DFT results

compound & space group & system & functional & remark & net spin moment [Bohr magnetons per atom] \\
\hline
Zr$_3$Ta$_2$C$_5$ & - & (100)-oriented film, approx. thickness: 14 Å, orientation: {211} (parent cubic basis), substitution: Cr for outermost Ta & DFT (PBEsol) & - & 0.1 \\
V$_2$CrPd & Ama2 & - & DFT (PBEsol) & - & 0.2 \\
YbFeGe & C2/m & - & DFT (PBEsol) & - & 0.4 \\
Y2Ni2Se & R-3m & (11-20) surface, 7.8 Å film & r2SCAN meta-GGA & - & 0.0 \\
Co$_5$Pd$_3$ & R3m & - & r2SCAN+rVV10 & - & 1.3 \\
RbKTlFeO$_4$ & I$\bar{4}$ & - & HSE06 hybrid DFT & not the ground state & 0.6 \\
VMn$_2$Co & Fm$\bar{3}$m & (110) facet, t$_{film}$ = 4.0 Å & MS-PBEl & doubtful & 1.5 \\
CoAgCu$_4$ & P4mm & - & DFT (PBEsol) & - & 0.3 \\
PuIn & P4/mmm & (101) surface, 10.5 Å film & DFT-LDA & - & 2.8 \\
RhCo$_2$Ni & I4/mmm & (100) facet, t$_{film}$ = 3.6 Å & DFT (PBEsol) & - & 1.4 \\
CuAl$_2$O$_4$ & Fd$\bar{3}$m & - & sX-LDA & - & 0.1 \\
MnCoCdSi & P4mm & (110) facet, t$_{film}$ = 3.9 Å & DFT (PBEsol) & - & 1.0 \\
UPt & Cmcm & (001) facet, t$_{film}$ = 6.0 Å & PBEsol+SOC & doubtful & 0.5 \\
Co$_2$NiAl & I$\bar{4}$m2 & (100) facet, t$_{film}$ = 5.4 Å & mBEEF & - & 0.9 \\
Fe3WB4 & Pc & - & DFT (PBEsol) & - & 0.5 \\
FeRh$_2$Ge & - & (100)-oriented film, thickness: approx. 8 Å, indexing: ordered cell, substitution: Ru for outermost Fe & DFT (PBEsol) & - & 0.6 \\
GdPtP & - & (11$\bar{2}$0)-oriented film, thickness ≈ 10 Å & HSE06 hybrid DFT & - & 2.4 \\
NpPt & Cmcm & (010) facet, t$_{film}$ = 15.4 Å & DFT-LDA & - & 2.0 \\
Ti$_5$Tl$_3$ & Cmmm & - & optB88-vdW & - & 0.1 \\
Co$_5$NiGa$_6$ & Cmmm & (010) facet, t$_{film}$ = 6.0 Å & SOGGA & - & 0.0 \\
Tl$_4$Cr$_2$F$_2$ICl$_5$ & C2/m & - & HISS & - & 0.6 \\
SrNiF4 & - & (010) film, about 7 Å thick (on the ordered crystal's own axes), with Br for the outermost F & HSE06 hybrid DFT & - & 0.3 \\
CoPtNi3 & I4mm & - & HISS & - & 1.0 \\
IrCo$_2$Al & P4/mmm & (110) facet, t$_{film}$ = 3.7 Å & HSE06 hybrid DFT & - & 1.2 \\
Cr$_5$Al & P4/mmm & (110) facet, t$_{film}$ = 8.1 Å & DFT (PBEsol) & doubtful & 0.3 \\
Co4Ni & C2/m & (100) surface, 7.1 Å film & vdW-DF2 & - & 1.5 \\
AgSnMnTe$_3$ & P2$_1$/m & (010) facet, t$_{film}$ = 8.1 Å & r2SCAN meta-GGA & - & 0.7 \\
Rh4Co & R-3m & (11-20) surface, 6.6 Å film & r2SCAN meta-GGA & - & 0.9 \\
ErCoSi2 & Cmcm & - & DFT (PBEsol) & - & 0.7 \\
Mn$_3$FeB$_2$C$_2$ & Pm & - & HSE06 hybrid DFT & - & 1.6 \\
Mo$_2$CrWMn$_2$Al$_2$ & P$\bar{4}$m2 & - & DFT (PBEsol) & - & 0.5 \\
Fe$_5$Co$_3$PtNi & P4mm & (110) facet, t$_{film}$ = 5.8 Å & r2SCAN meta-GGA & - & 2.2 \\